Simulation summary

## gold in place of an ruthenium atom in amorphous Ru<sub>80</sub>P<sub>20</sub>, averaged over sites
r²SCAN results
remark: a learned potential made the glass
q<sub>Bader</sub>(Au): -0.41 e
volume enclosed by the zero-flux surfaces around Au: 16.8 Å3
local moment on the Au atom: 0 μ_B
nearest-neighbor distance of Au: 2.49 Å

## NbC (columbium carbide) (#225), additional atom of gold, having replaced one C by kick-out, that C pushed off its site
r²SCAN results
Au Bader charge: -0.88 e
atomic magnetic moment of gold: 0 μ_B
relaxation volume: 23.3 Å3
closest Au-C contact: 2.20 Å
closest Au-Nb contact: 2.50 Å